Computed values

crystal; symmetry; system; method; result
Sc2Te3; Fddd; Hf on Sc's site, site 16g at 0.12 0.12 0.04, in the growth that favours it most; r2SCAN+rVV10 with HSE06 band edges; formation energy with Fermi level in mid gap -0.07 eV
BaSn2O3; C2/m; -; HSE06 hybrid DFT; calculated layer band gap 2.98 eV